Formula  Space group  Case  Method  Remark  Result
ScZrPSe  R3m, rhombohedral  neutral antisite P on the Se sublattice (P_Se), simulation box of 52 atoms  HSEsol  -  density of states within about 0.4 eV of the Fermi energy 0.251 states/eV per atom
MgSc3Ru2  P4/mmm, tetragonal  substitutional Pt impurity at the Ru site (Pt_Ru), 1/8 substitution  r²SCAN  -  density of states within about 0.4 eV of the Fermi energy 0.493 states/eV per atom
Ta3Pt  Pm-3n  -  GGA-PBEsol  -  density of states within about 0.4 eV of the Fermi energy 0.994 states/eV per atom
MnAu4Zn3  P4/mmm, tetragonal  -  GGA-PBEsol  not the ground state  density of states within about 0.4 eV of the Fermi energy 0.337 states/eV per atom; spin polarisation near the Fermi level -19.22 %; maximum site-projected spin moment 3.787 μ_B
Hf3TiN4  C2/m, monoclinic  neutral N monovacancy (V_N) (site 4 of 5), simulation box of 48 atoms  GAM  -  density of states within about 0.4 eV of the Fermi energy 0.366 states/eV per atom
Ti4AuSiN2  P-6m2, hexagonal  -  SOGGA  -  density of states within about 0.4 eV of the Fermi energy 0.514 states/eV per atom
Lu4Rh7Ge6  Im-3m, cubic  neutral Rh monovacancy (V_Rh) (6-fold site), simulation box of 34 atoms  r²SCAN  -  density of states within about 0.4 eV of the Fermi energy 0.461 states/eV per atom
Co7NiCu4  P3m1  -  r²SCAN  -  density of states within about 0.4 eV of the Fermi energy 0.685 states/eV per atom; spin polarisation near the Fermi level -41.57 %; maximum site-projected spin moment 1.793 μ_B